| formula | case | functional | remark | result |
|---|---|---|---|---|
| ZrSSe (S-Zr-Se from the bottom) on SnSe2 bilayer sliding from AbC AcB to AbC BaC stacking | stacking sequence read from the bottom up, capital letters denote anions, lattice-matched by strain | LDA | not checked against measurements | peak shear stress τ_max, sliding from the AbC BaC stacking 398 MPa |
| antiparallel bilayer of MoSi2N4 sliding from AbBcBbA BaAcAaB to AbBcBbA CbBaBbC stacking | bottom-up stacking notation, uppercase anions | rev-vdW-DF2 | not checked against measurements | peak interlayer shear stress (out of AbBcBbA BaAcAaB stacking) 1091 MPa |
| HfS2-supported HfSSe layer (S-Hf-Se bottom to top) under the AbC AbC → AbC BcA sliding transition | stacking sequence read from the bottom up, capital letters denote anions, lattice-matched by strain | LDA | not checked against measurements | peak shear stress τ_max, sliding from the AbC AbC stacking 565 MPa |
| bilayer of GaSe-type GaInS2 (S-In-Ga-S from the bottom) on SnS2 sliding from AbC AbbA to AbC BccB stacking | stacking sequence read from the bottom up, capital letters denote anions, lattice-matched by strain | r2SCAN+rVV10 | not checked against measurements; the shear stress is rough | peak interlayer shear stress (out of AbC BccB stacking) 308 MPa |
| parallel GaSe bilayer along the AbbA BccB → AbbA CaaC sliding path | under +2% biaxial strain, stacking listed bottom to top, anions in uppercase | r2SCAN+rVV10 | not checked against measurements; the shear stress is rough | peak interlayer shear stress τ_max 280 MPa |
| a bilayer of GaSe-type Ga2SeTe (Se-Ga-Ga-Te from the bottom) on SnSe2 sliding from AbC AbbA to AbC BccB stacking | sites lettered from the bottom, anions in capitals, strained to a common lattice | r2SCAN+rVV10 | not checked against measurements; the shear stress is rough | peak interlayer shear stress (out of AbC AbbA stacking) 344 MPa |
| SnS2-supported SnSSe layer (S-Sn-Se bottom to top) under the AbC AbC → AbC BcA sliding transition | stacking sequence read from the bottom up, capital letters denote anions, lattice-matched by strain | LDA | not checked against measurements | peak shear stress τ_max, sliding from the AbC AbC stacking 638 MPa |
| parallel bilayer of CdI2-type ZnBr2 on HfSe2 sliding from AbC AbC to AbC BcA stacking | stacking sequence read from the bottom up, capital letters denote anions, lattice-matched by strain | r2SCAN+rVV10 | not checked against measurements; rough, as the fitted sliding curve is poor; the shear stress is rough | peak shear stress τ_max, sliding from the AbC AbC stacking 292 MPa |
| an antiparallel bilayer of PtS2 on HfS2 sliding from AbC AcB to AbC BaC stacking | sites lettered from the bottom, anions in capitals, strained to a common lattice | rev-vdW-DF2 | not checked against measurements | peak shear stress τ_max, sliding from the AbC AcB stacking 400 MPa |